{"formula": "Zr on nitride planes Al·Al·Al·Al·Al·Al·Ga·Al·Al·Al·Al·Ga·Ga·Ga on GaN at +0.5% strain, In in channel plane 4", "xc": "LDA", "remark": "planes in order from the GaN", "mean barrier height ⟨Φ_B⟩ [eV]": 1.39, "smallest buckling of any nitride plane [Å]": 0.53, "2DEG depth z_2DEG [Å]": 7.24, "sub-band separation [eV]": 0.970}